We ran r2SCAN+rVV10 on TaY$_6$O$_{12}$ (space group R$\bar{3}$, #148) and found that its contrast of the reflectance between polarisations at 1064 nm is 0 points.